## Al4Sb3As (space group P-43m), N on As's site, an ordered alloy
HSE06 results
distance from the N atom to its nearest neighbour, Al (charge 0): 2.03 Å
displacement of the N atom from the lattice site (charge 0): 0.01 Å

## Ga$_7$AlAs$_8$ (space group #216), nitrogen-for-arsenic substitution (NAs), ordered alloy, 16e, local environment 1Al+3Ga, average bond 2.45 Å
DD-RSH-CAM results
distance from the N atom to its nearest neighbour, Al (charge 0): 1.95 Å
displacement of the N atom from the lattice site (charge 0): 0.03 Å